Cl on O's site in amorphous In-Ga-Zn oxide (In:Ga:Zn = 5:1:3), at an O site originally bonded to Ga at 1.88 Å, In at 2.16 Å, In at 2.18 Å, In at 2.23 Å, Fermi level at the conduction band minimum, against ½Cl2 and ½O2
functional: HSE06 (relaxed in HSE06)
remark: a learned potential made the glass; not checked against measurements; one site in one model
defect formation energy, q = +1: 2.72 eV
defect formation energy, q = -1: 4.49 eV

(CH3)3CN on Mo(111)
functional: optB88-vdW//rev-vdW-DF2
remark: the same calculation in rev-vdW-DF2 missed its lab check
formation energy w.r.t. CH4(g) + NH3(g) + H2(g): 1.37 eV